First-principles data

Within r²SCAN, Si on Ga's site with added H near the interface of Al2O3 on GaN(0001) (0.9 Å into the GaN from interface 1, the Ga face, (0001), of GaN against Al2O3) (remark: one site in one model; the passivant doesn't stay bonded at the defect; not checked against measurements) is found to have a H binding energy at fixed charge state q = +1 (free-atom reference, positive = bound) of -0.13 eV, an energy released on binding a free H atom when E_F lies at the top of the GaN valence band of 3.38 eV and an energy gain on capture of a neutral H atom from vacuum (Fermi level at the centre of the GaN gap, positive if exothermic) of 2.20 eV.
Within HSE06, a Si dangling bond (backed by three Si, a centre of the Pb family) with added H near the interface of SiO2/Si(001) (model 2) (d_int = 1.3 Å (in Si, from interface #2)) (remark: one site in one model; a lower structure may be missing; this method missed its lab check) is found to have a H binding energy at fixed charge state q = 0 (free-atom reference, positive = bound) of 3.40 eV, an E_b vs. free H atom (E_F = E_V of Si, positive if bound) of 3.40 eV, a hydrogen binding energy referenced to the free atom for a Fermi level in the middle of the silicon band gap (positive when bound) of 3.40 eV and a binding energy relative to an isolated H atom with the Fermi level at the Si conduction band minimum (positive = bound) of 2.99 eV.
defect complex of C_O and H near the interface of amorphous HfO2 on amorphous In2O3 (within non-crystalline In2O3, 2.3 Å from interface no. 1) was studied in HISS (remark: one site in one model; includes a wider rearrangement of the stack; not checked against measurements), where its H binding energy at fixed charge state q = +4 (free-atom reference, positive = bound) equals 1.81 eV.
Within HISS, N on Si's site with added H near the interface of nitrided SiO2 on 4H-SiC(11-20) (2.3 Å into the 4H-SiC from interface 1) (remark: one site in one model; includes a wider rearrangement of the stack; the passivant doesn't stay bonded at the defect; its depth differs with its charge; not checked against measurements) is found to have a H binding energy at fixed charge state q = +1 (free-atom reference, positive = bound) of 2.20 eV and an E_b(H) (free-atom reference, E_F = E_V of 4H-SiC, positive if bound) of 3.68 eV.
an N dangling bond back-bonded to two Si with H added, near the interface of Si3N4 with the polar faces of Al0.25Ga0.75N (2.6 Å deep in a-Si3N4 on N-face Al0.25Ga0.75N (000-1), interface 2) was studied in HSE06 (remark: one site in one model; a lower structure may be missing; not checked against measurements), where its energy gain on capture of a neutral H atom from vacuum (Fermi level at the centre of the Al0.25Ga0.75N gap, positive if exothermic) equals 3.90 eV and its E_bind(H) (isolated-atom reference, exothermic positive, E_F = E_CBM of Al0.25Ga0.75N) equals 2.64 eV.
Within HISS, defect complex of C_O and H near the interface of amorphous HfO2 on amorphous In3GaZn2O8 (within non-crystalline In3GaZn2O8, 6.4 Å from interface no. 2) (remark: one site in one model; includes a wider rearrangement of the stack; the passivant doesn't stay bonded at the defect; not checked against measurements) is found to have a H binding energy at fixed charge state q = +6 (free-atom reference, positive = bound) of 1.78 eV, a H binding energy at fixed charge state q = +5 (free-atom reference, positive = bound) of 5.01 eV, a hydrogen binding energy (positive when bound, relative to the free atom) for E_F at the top of the valence band of amorphous In3GaZn2O8 of 6.20 eV, a binding energy of H relative to a free H atom (positive if bound), Fermi level at midgap of amorphous In3GaZn2O8 of 4.61 eV and an energy released on binding a free H atom, with the Fermi level at the conduction-band minimum of amorphous In3GaZn2O8 of 2.51 eV.
S on Si's site with added H near the interface of Si3N4 on Si(001) (3.3 Å into the Si from interface 1) was studied in HSE06 (remark: one site in one model; includes a wider rearrangement of the stack; not checked against measurements), where its H binding energy at fixed charge state q = 0 (free-atom reference, positive = bound) equals 3.01 eV and its binding energy relative to an isolated H atom with the Fermi level at the Si conduction band minimum (positive = bound) equals 3.24 eV.
Within HSE06, a gallium dangling bond back-bonded to three N atoms with an H atom added, near the interface of HfO2 on GaN(0001) (0.7 Å into the GaN from its (0001) gallium-face interface with HfO2 (interface 1)) (remark: one site in one model; a lower structure may be missing; not checked against measurements) is found to have an energy gain on capture of a neutral H atom from vacuum (Fermi level at the centre of the GaN gap, positive if exothermic) of 2.21 eV and an E_bind(H) (isolated-atom reference, exothermic positive, E_F = E_CBM of GaN) of 3.48 eV.